Computed values

Within detailed balance with unit sticking on optB88-vdW//rev-vdW-DF2, Ru(tmm)(CO)3 adsorbed on Ru(0001) (tmm: trimethylenemethane) (remark: the same calculation in rev-vdW-DF2 missed its lab check on binding energies; some starts fell apart, so it may be short-lived) is found to have a log10(k_des/s⁻¹) at 200 °C of -16.4, a log10(k_des/s⁻¹) at 300 °C of -10.3 and a log10(k_des/s⁻¹) at 400 °C of -6.1.
AlHF2 adsorbed on the Mo(110) surface was studied in detailed balance with unit sticking on r2SCAN+rVV10//rev-vdW-DF2 (remark: the same calculation in rev-vdW-DF2 missed its lab check on binding energies; a bond is so stretched that an adsorbate may be little more than its pieces), where its log10(k_des/s⁻¹) at 200 °C equals -12.8, its log10(k_des/s⁻¹) at 300 °C equals -7.8 and its log10(k_des/s⁻¹) at 400 °C equals -4.2.
Within detailed balance with unit sticking on r2SCAN+rVV10//rev-vdW-DF2, Si-terminated hexagonal MoSi2(10-11) with adsorbed CO2 (remark: the same calculation in rev-vdW-DF2 missed its lab check on binding energies) is found to have a log10(k_des/s⁻¹) at 200 °C of 9.5, a log10(k_des/s⁻¹) at 300 °C of 10.8 and a log10(k_des/s⁻¹) at 400 °C of 11.6.